Computed values

Within SCAN, tetragonal ordered In0.25Ga0.5Al0.25As (space group I-4) is found to have a formation energy of -0.42 eV/atom.

orthorhombic SnSSe (space group I2_12_12_1) was studied in PET-OMAD-S (machine-learned potential), where its formation energy equals -0.29 eV/atom.